Q: What does the study of a defect (r2SCAN, along one configuration coordinate) give for a phosphorus atom occupying a sulfur lattice site (PS) in K2 Pt3 S4 (Fmmm)?
A: The RT width of the acceptor PL band is 0.34 eV and the total Huang-Rhys (HR) factor of the defect centre is 26.6.

Q: What does DFT-PBEsol give for the (101) surface of C49 TiSi2 (Cmcm)?
A: The surface energy per unit area is 1.90 J/m2.